Crystal & Space group & Functional & Sulfur K-edge XANES linear dichroic signal [Mb] & Redshift of the first sulfur K-edge peak from the conduction band onset by the Bethe-Salpeter equation [eV] \\
\hline
TlPbPS4 & Pnma & BSE on r2SCAN & 0.26 & -0.8 \\